HSE06@PBE gives Al2PAs in R3m (-1.2% biaxial strain in the (0001) plane) a calculated smallest direct gap of 2.952 eV.